formula  symmetry  case  method  WF [eV]
GaTa₄Se₈  F4̄3m, No. 216  (110) facet, top layer 2 Se, then Ta  r2SCAN meta-GGA  4.5
BaAg₂VSe₃S  P1, No. 1  (011̄) facet, top layer Se, then Ag and Se  r2SCAN+rVV10  5.3
Mg2Ir5AlB2  P4/mbm  (100) surface, ending in B over Ir  r2SCAN meta-GGA  5.1
YScMg2Ag4  R-3m  (0001) surface, ending in half a plane of Ag over Y  r2SCAN meta-GGA  3.2
La2C2Cl  C2/c  (100) surface, ending in Cl over La  r2SCAN meta-GGA  5.1
Y10RhAl3  P63/mmc  (0001) surface, ending in 3 Y over Y3RhAl3  r2SCAN meta-GGA  2.8
lead diselenide  I4/mcm, No. 140  (112) facet, top layer Se, then Pb₂Se₂  r2SCAN+rVV10  4.5
ordered ZrSb₀.₂₅As₀.₂₅P₀.₅  P6̄m2, No. 187  (101̄1) facet, top layer As, then Zr and P  r2SCAN meta-GGA  4.2